Calculated properties

## MnPtAl(11-20) slab (#194), 4.3 Å thick film
PBEsol results
net magnetic moment μ: 1.26 μB per atom